Calculated properties

When oxygen vacancy near the a-HfO2/a-SiO2 interface (layer: amorphous SiO2, distance from interface 1: 3.1 Å, bonded atoms: 2 Si) is calculated with r2SCAN (remark: one site in one model; a metastable level in HSE06; the same calculation in HSE06 missed its lab check), the ε(+2/+1) − E_VBM, a-HfO2 is 2.34 eV and the ε(+1/0) − E_VBM, a-HfO2 is 1.47 eV. We ran r2SCAN on oxygen vacancy near the a-HfO2/a-Al2O3 interface (layer: amorphous HfO2, distance from interface 2: 0.5 Å, bonded atoms: 1 Al + 3 Hf) (remark: one site in one model; not converged with the cell's size; a lower structure may be missing; the same calculation in HSE06 missed its lab check) and found that its ε(+2/0) − E_VBM, a-HfO2 is 3.11 eV.